DFT results

Compound	Symmetry	Case	Functional	Remark	Surface energy relative to the bulk and H2 molecules [J/m²]
diamond-cubic germanium	#227	(110) facet, 8.0 Å film, hydrogen-capped	DFT-PBEsol	-	0.373
monoclinic ordered Ge<sub>0.75</sub>Si<sub>0.25</sub>	#12	(100) facet, 13.0 Å film, hydrogen-capped	vdW-DF	doubtful: it includes the strain energy of another functional's geometry	0.301
orthorhombic ordered Sn<sub>0.25</sub>Ge<sub>0.75</sub>	#31	(100) facet, 8.4 Å film, hydrogen-capped	PET-OMat-S (machine-learned potential)	-	0.284
orthorhombic ordered Sn<sub>0.5</sub>Ge<sub>0.5</sub>	#53	(100) facet, 4.3 Å film, hydrogen-capped	DFT (LDA)	doubtful: it includes the strain energy of another functional's geometry	0.329
diamond cubic silicon	#227	(111) facet, 18.8 Å film, hydrogen-capped	DFT-PBEsol	-	0.166
cubic diamond (carbon)	-	(111) facet, 4.1 Å film, hydrogen-capped	PET-OMat-S (machine-learned potential)	-	-1.005
SiGe	P63mc	(10-10) surface, 10.2 Å film, hydrogen-capped	DFT-PBEsol	-	0.239
SnGe2	P3m1	(11-20) surface, 8.5 Å film, hydrogen-capped	DFT-PBE	doubtful: it includes the strain energy of another functional's geometry	0.378